Calculated properties

According to r2SCAN, an O atom (bonded to 1 In and 2 Ga; 3.12 Å from the defect) at an O vacancy holding two H (charge +2; as one H on metal and a hydroxyl; the missing O was bonded to 2 Ga and 1 Zn; nearest metals Ga at 1.8 Å, Ga at 1.9 Å, Zn at 2.5 Å, Zn at 3.9 Å and Ga at 3.9 Å) in InGaZnO4 (amorphous) (remark: such values missed their lab check; a learned potential made the glass) has a quadrupole coupling C_Q of ¹⁷O of 5.48 MHz and a field-gradient asymmetry η of 0.41.